DFT results

The reaction O-H* + O-In(NMe2)2* → (O)2In(NMe2)* + HNMe2 (later ligand exchange; following O-H* + In(NMe2)3 → O-In(NMe2)2* + HNMe2; the grafted In is bonded to two O of the surface) on hydroxylated bixbyite In2O3(111), with 3.4 bridging OH per nm² (1.78 nm² cell) was studied in r2SCAN+rVV10 (remark: other bonds change too), where its ZPE contribution to the reaction energy, taken to the separated products equals -0.01 eV.
Within r2SCAN+rVV10, the etch step (*C)SiF3 + HF(g) + H2O(g) → *CH + H2O(g) + SiF4(g) (HF breaking the last Si-C back bond, with H2O as the proton's relay; once the site has reacted with 2 HF) on H-covered 4H-SiC(0001) with one adatom bound to each topmost Si (0.98 nm² surface cell) (remark: may include the relief of strain in an etched pit; on the hexagonally stacked one of this polytype's two terraces) is found to have a zero-point energy correction to the reaction energy from separated reactants to separated products of 0.08 eV.
The reaction Zr-O + H2 → Zr-H + H-O of one molecule with one Zr-O bond in Zr2Al2O7 in non-crystalline form (for one 2.12 Å bond chosen for a low-energy transition state, attacked Zr bonded to 6 O, leaving O bonded to 2 Al and 1 Zr at 108° and 130° to that bond) was studied in r2SCAN+rVV10 (remark: a learned potential made the glass; other bonds change too; the attacked bond doesn't fully break), where its zero-point vibrational energy correction to the reaction energy (isolated molecule and bare glass as reactants) equals 0.21 eV.
The ligand transfer F* + SiCl3(CH3) → Cl* + SiFCl2(CH3), which hands Cl to a top Mg atom (originally bonded to 5 F) on (110) MgF2 surface (1.58 nm² surface cell) was studied in r2SCAN+rVV10 (remark: the ligand ends on another atom), where its zero-point energy correction to the reaction energy, from separated reactants to separated products equals 0.00 eV.
The reaction O-Zr(NEtMe)3* → O-Zr(NEtMe)(NMeCHMe)* + HNEtMe (hydrogen transfer between ligands; following O-H* + Zr(NEtMe)4 → O-Zr(NEtMe)3* + HNEtMe; the grafted Zr is bonded to one O and one OH of the surface) on hydroxylated α-cristobalite SiO2(101) (single silanols, 4.9 OH/nm²) (1.63 nm² supercell) was studied in r2SCAN+rVV10 (remark: other bonds change too), where its change in zero-point energy on reaction to the separated products equals 0.03 eV.